Simulation summary

HSE06@PBE predicts that hafnium tin sulfide (HfSn3S8) (space group #166) has a calculated electronic band gap of 1.54 eV.

rSCAN predicts that Mn3CuAu2Sn2 (space group Amm2) has a calculated electronic band gap of 0.00 eV.

LAK gives IrMn (space group P4/mmm) a calculated electronic band gap of 0.00 eV.

HSE06@PBE gives cesium sodium bismuth iodide (Cs2NaBiI6) (space group #225) (+1.5% biaxial strain in the (111) plane) a calculated electronic band gap of 2.93 eV.

DFT-PBE gives Al6PN5 (space group #157) a calculated electronic band gap of 3.22 eV.

HSE06@PBE gives Li8SiGeO8 (space group #38) (-0.8% uniaxial strain along [010]) a calculated electronic band gap of 6.53 eV.

Experiment gives unstrained LaAlO3 (perovskite) a band gap of 5.6 eV (d-state bandgap). GW (G0W0@PBE) predicts that cubic lanthanum aluminium oxide (space group #221) (+2.4% biaxial strain in the (111) plane, other dimensions held) has a calculated electronic band gap of 4.62 eV.

DFT-PBE gives Sn2GeC (space group P-4m2) (-1% biaxial strain in the (001) plane) a calculated electronic band gap of 0.00 eV.

PW91 gives titanium bismuth sulfide (TiBi2S6) (space group #43) (-0.75% biaxial strain in the (001) plane) a calculated electronic band gap of 1.12 eV.

DFT-PBEsol predicts that PbTiS3 (space group Pm-3m) (at 3 GPa) has a calculated electronic band gap of 0.00 eV.

GW (G0W0@PBE) gives In2PAs (space group #115) a calculated electronic band gap of 0.63 eV.

HSE06@PBE gives HfGeSi2O8 (space group #47) a calculated electronic band gap of 3.66 eV.